First-principles data

| formula | space group | system | theory | result |
|---|---|---|---|---|
| SnPbSSe | Pm | sheet, 1 layer thick | rVV10 | formation energy -0.5 eV/atom |
| CrP (chromium phosphide) | P$\bar{6}$m2 | S$_{P}$ center, x_S = 12.5% | DFT-r2SCAN | density of states within about 0.4 eV of the Fermi level 0.519 states/eV per atom |
| Hf-In compound Hf$_2$In | P2$_1$/m | - | HSEsol | computed band gap 0.0 eV |
| VPd5Au2 | I4/mmm | neutral H interstitial, 32-atom cell | DFT-r2SCAN | spin polarisation near the Fermi level 39.12 %; net spin moment of the cell 6.813 μB; largest spin moment on one atom 1.750 μB |